compound	space group	functional	result
InOsTcO6	P-42_1m	DFT (r2SCAN)	magnetic moment per atom 0.00 μB/atom
ScVWO7	R3m	DFT (r2SCAN)	heat of formation -2.77 eV per atom
Mg(OH)2	Cmc2_1	hybrid DFT (HSE06)	calculated VBM–CBM gap 6.27 eV
Na4Sn3S8	P-4	r2SCAN, static, by perturbation theory	powder d_eff in the static limit 6.57 pm/V; max. static d_eff (all polarizations parallel) 8.98 pm/V
CsBaCrF5	I4/mmm	r2SCAN+U+rVV10	signed distance to the hull of all other phases (positive above) 98 meV per atom
YCoSi	P4/nmm	DFT (r2SCAN)	volume 17.3 Å3/atom
ordered Ba2SbI0.5Br0.5	R-3m	r2SCAN+rVV10	heat of formation -1.73 eV per atom
D022 VNi3	-	isotropic Eliashberg theory in r2SCAN	T_c (iso. Eliashberg, r2SCAN) 0.0 K